Computed values

With DFT (LDA), we obtain for a 2D form of HgPbTe₂ an E_vac − E_VBM of 5.46 eV.
Calculations on a 2D form of CdI₂ (180°-twisted bilayer with I directly above non-interfacial I) with HSE06@PBE yield an E_vac − E_VBM of 6.82 eV.
Calculations on a 2D form of BiSbTe₃ (180°-twisted bilayer with Te directly above non-interfacial Te) with HSEsol (remark: doubtful) yield an E_vac − E_VBM of 5.15 eV.
Calculations on a 2D form of SSeW (180°-twisted bilayer with S in the hollow position) with HSE06@PBE (remark: doubtful) yield an E_vac − E_VBM of 4.53 eV.
With DFT (LDA), we obtain for a 2D form of S₂Sn an E_vac − E_VBM of 6.94 eV.
With DFT (LDA), we obtain for a sheet of BiInSeTe2 (remark: doubtful) an E_vac − E_VBM of 5.63 eV.
Calculations on a 2D form of S₂W (bilayer, one layer rotated by 180°, S directly above W) with DFT-PBE yield an E_vac − E_VBM of 5.12 eV.
Calculations on a sheet of WSTe (two layers, turned 180°, S over Te) with r2SCAN+rVV10 (remark: doubtful) yield an E_vac − E_VBM of 3.16 eV.